Formula	Space group	Case	Functional	Shortest distance between the two Se atoms [Å]
Sb₁₂Se₂Te₂₁	P1	pair in the far arrangement	rVV10	5.896
BaAl₄SeS₆	Pm	near pair	HSE06	3.536